Task: estimate the HISS result for Pt2YGe(001) surface (No. 62) (8.3 Å slab) (remark: doubtful).
Answer: N(E) within ~0.2 eV of EF 0.308 states/eV per atom

Q: What does GGA-PBEsol give for Hf2TiRu (P4/mmm)?
A: The atomic volume is 17.8 Å³ per atom.